Bi2 La1 Ni1 (#129), lattice fixed to that of LaPdBi$_{2}$; r²SCAN; min. optical phonon freq. at Γ (imag. as negative) -42.79 cm-1